Q: What does r2SCAN meta-GGA give for a (1 1 0) slab of SnNiPtSc (F-43m, #216) (film thickness 6.8 Å)?
A: The vacuum work function is 4.0 eV.

Task: estimate the HSE06+D3 result for a sheet of Pb2CdI6 (P-31m) (2 layers).
Answer: cleavage energy 0.1 J/m²

Task: estimate the r2SCAN meta-GGA result for As substituting for N (5-fold site) in Mg3BN3 (P63/mmc) (1 in 24).
Answer: ΔE$_{sub}$ 3.1 eV

Task: estimate the GGA-PBEsol result for Pd$_8$Si$_2$P (C2/m, #12).
Answer: bulk modulus K 195 GPa

Task: estimate the HSE06 hybrid DFT result for a neutral native In interstitial in AlIn$_7$As$_8$ (R3m, #160) (48 atoms per supercell, pure elements as reference) (remark: doubtful: it includes the strain energy of another functional's geometry).
Answer: E$_{form}$ 2.9 eV

Task: estimate the MS-B86bl result for MoTaC$_2$ (P4/mmm, #123).
Answer: density of states within about 0.4 eV of the Fermi energy 0.471 states/eV per atom

Q: What does r2SCAN meta-GGA give for the (110) surface of YAuAgAl (F-43m) (7.1 Å film)?
A: The density of states within about 0.2 eV of the Fermi energy is 0.673 states/eV per atom.

Task: estimate the rev-vdW-DF2 result for substitutional I on the S site in Al$_4$TeSe$_2$S (P3m1, #156) (1 of 4 replaced) (remark: doubtful: the cell, or its vacuum, may be too small for this result).
Answer: average distance from the impurity site to the 3 nearest atoms 2.913 Å

Task: estimate the HSE06 hybrid DFT result for a (1 1 0) slab of GaInLa$_2$ (Fm-3m, #225) (film thickness 16.2 Å).
Answer: density of states within about 0.2 eV of the Fermi energy 0.443 states/eV per atom

Q: What does GGA-PBEsol give for a (100) film of Ag2Sn (about 7 Å thick, with Zr for the outermost Sn)?
A: The vacuum work function is 3.7 eV.

Q: What does DFT-LDA give for a (1 1 0) slab of Ni$_2$Ti$_{13}$ (P-1, #2) (film thickness 8.3 Å)?
A: The density of states within about 0.2 eV of the Fermi energy is 1.418 states/eV per atom.

Task: estimate the HSE06 hybrid DFT result for a (11-20) slab of AlGa$_4$As$_4$Sb (R3m, #160) (film thickness 4.1 Å).
Answer: electron affinity 3.5 eV

Q: What does HSE06 hybrid DFT give for Sn$_4$CoFe (I422, #97)?
A: The calculated E$_g$ is 0.0 eV.

Task: estimate the PBEsol+DMFT result for a neutral Mn vacancy in MnCl4 (C2/c) (30-atom cell).
Answer: largest paramagnetic-state d-shell local moment at long times 3.143 μB and largest instantaneous d-shell magnetic moment 3.365 μB

Q: What does r2SCAN meta-GGA give for a (11-20) slab of Pb$_2$SrTe$_3$ (P-3m1, #164) (film thickness 11.5 Å)?
A: The ionisation energy is 4.5 eV.

Task: estimate the HSE06 hybrid DFT result for substitutional Cd on the Zn site in LiNbO3-type SnZnO$_3$ (R3c, #161) (1 of 8 replaced).
Answer: calculated maximum gap around the Fermi energy 2.957 eV and calculated HOMO-LUMO gap 2.957 eV
Experiment gives undoped SnZnO3 (R3c) a band gap of 3.4 eV.

Q: What does r2SCAN meta-GGA give for a (1 0 0) slab of NiVGe (P2$_1$/m, #11) (film thickness 10.9 Å)?
A: The density of states within about 0.2 eV of the Fermi energy is 0.717 states/eV per atom.

Q: What does r2SCAN+rVV10 give for the (100) surface of Al2PAs (Pmn21) (9.8 Å film)?
A: The calculated E$_g$ is 2.1 eV.

Q: What does r2SCAN+SOC give for a neutral N interstitial in Hf3Zr3Ti2N8 (Cm) (48-atom cell)?
A: The density of states within about 0.4 eV of the Fermi energy is 0.324 states/eV per atom.

Q: What does DFT-LDA give for a (0 1 0) slab of Hg$_3$Se$_2$Te (Cc, #9) (film thickness 13.3 Å)?
A: The electron affinity is 5.1 eV.

Task: estimate the HSE06 hybrid DFT result for a (0 1 0) slab of SnGe$_5$ (P2$_1$/m, #11) (H-capped slab of thickness 4.1 Å).
Answer: ionisation energy 5.2 eV

Task: estimate the GGA-PBEsol result for Fe substituting for Rh in CrIr2Rh (Ama2) (1 in 8) (remark: doubtful).
Answer: density of states within about 0.4 eV of the Fermi energy 0.866 states/eV per atom, electron spin polarization in an energy window around E$_F$ 16.05 %, net magnetic moment of the simulation cell (spin only) 2.138 μB and largest on-site spin moment 1.552 μB

Task: estimate the r2SCAN meta-GGA result for a (10-10)-cut slab of HfNbCSn (approximately 8 Å thick, with Pb on the outermost Sn sites).
Answer: calculated E$_g$ 0.0 eV

Task: estimate the SevenNet-l3i5 (machine-learned potential) result for In$_3$AgSb$_2$Te$_2$ (P-4m2, #115).
Answer: elastic stiffness constant C$_{44}$ 13.30 GPa and Poisson's ratio (Hill) 0.360

Q: What does GGA-PBEsol give for a (1 1 0) slab of In$_4$Pd$_5$Hf (P4/mmm, #123) (film thickness 9.4 Å)?
A: The calculated E$_g$ is 0.0 eV.

Task: estimate the PBEsol+DMFT result for FeNi5 (P4/mmm).
Answer: calculated E$_g$ 0.0 eV

Q: What does r2SCAN meta-GGA give for Li substituting for Mg in antiperovskite MgCo3C (Pm-3m) (1 in 8) (remark: doubtful)?
A: The net magnetic moment of the simulation cell (spin only) is 13.78 μB.

Task: estimate the DFT-LDA result for Zn substituting for Ga (site 1 of 5) in InGa5PSb5 (P3m1) (1 in 20) (remark: doubtful: it includes the strain energy of another functional's geometry).
Answer: ΔE$_{sub}$ 0.3 eV

Q: What does GGA-PBEsol give for Al$_3$Pd$_2$IrY$_3$ (P31m, #157)?
A: The density of states within about 0.4 eV of the Fermi energy is 0.702 states/eV per atom.

Task: estimate the GGA-PBEsol result for substitutional In on the Sn site in SnLi$_2$I$_4$ (P-1, #2) (1 of 5 replaced).
Answer: cell length a 4.367 Å, unit-cell edge length b 7.325 Å, cell length c 8.148 Å, average distance from the impurity site to the 6 nearest atoms 3.130 Å and relative change in volume per atom -0.814 %

Q: What does PET-MAD-S 1.6 (machine-learned potential) give for Ga$_3$As$_2$N (Cmc2$_1$, #36)?
A: The transverse acoustic velocity v$_T$ in polycrystalline form is 3.124 km/s and the Debye temperature from elastic wave velocities is 392.7 K.

Q: What does HSE06 hybrid DFT give for a (0 1 0) slab of ZnCu$_2$SiS$_3$Te (Cm, #8) (film thickness 11.3 Å)?
A: The surface energy σ is 0.4 J/m².